Calculated properties

With MGGAC, we obtain for Hg2Zn3S4Se in I-4m2 a calculated energy gap of 1.7 eV. Calculations on Sr3Ag2Zn2Sb4 in #164 (under +6.75% shear between [1-100] and [0001]) with HSE06 hybrid DFT yield a calculated energy gap of 0.0 eV.